With revPBE, we obtain for tetragonal GdSb in #139 a computed electronic band gap of 0.00 eV.

With HSEsol, we obtain for monoclinic ScInO3 in #12 a computed electronic band gap of 4.48 eV.

With LAK, we obtain for rock-salt InN in #225 (on the lattice of ZrN) a computed electronic band gap of 0.95 eV. Experiment gives unstrained InN (phase not stated) a band gap of 0.7 eV (approximate, revised value).

Calculations on cubic CsGeI3 in Pm-3m with PBEsol+D3(BJ) (remark: doubtful: the gap is so narrow that the bands may be crossed or inverted) yield a computed electronic band gap of 0.08 eV. Experiment gives CsGeI3 (phase not stated) a band gap of 1.63 eV (direct).

Calculations on rhombohedral Ag2ClBr in #166 (+1.5% biaxial strain in the (0001) plane) with GFN1-xTB (tight binding) yield a computed electronic band gap of 1.75 eV.

Calculations on rock-salt AgCl (+0.8% biaxial strain in the (111) plane) with GFN1-xTB (tight binding) yield a computed electronic band gap of 1.86 eV. As measured, unstrained AgCl (Fm-3m) has a band gap of 3.2 eV (indirect).

Calculations on Ba2TiSnO6 in Fm-3m (at 9 GPa) with DFT (PBEsol) yield a computed electronic band gap of 3.28 eV.

Calculations on trigonal ZrAl4C4 in #164 (+2% uniaxial strain along [1-100]) with DFT (PBE) yield a computed electronic band gap of 0.00 eV.